Calculated properties

formula  case  functional  remark  formation energy of the charge state +1 defect from the hydrogen-passivated site [eV]  formation energy of the charge state -1 defect from the hydrogen-passivated site [eV]
an N dangling bond (backed by two Si and one Ga) near the interface of Si3N4 on the polar faces of GaN  1.3 Å into the amorphous Si3N4 from interface 1, the Ga face, (0001), of GaN against Si3N4, Fermi level at the VBM of GaN, against H2 molecules  HISS  one site in one model; not checked against measurements  1.15  3.78